First-principles data

Q: What does r2SCAN+rVV10, from the Fermi surface give for O₁₃P₂W₃ (space group #14)?
A: The mean intraband plasma frequency is 2.72 eV.

Q: What does HSE give for KAsS2 (space group C2/c)?
A: The theoretical VBM–CBM gap is 2.88 eV.